Simulation summary

* Hg$_{6}$S$_{3}$SeTe$_{2}$ (No. 12): DFT-PBEsol mean distance from the Hg site to its 6 nearest neighbours 2.848 Å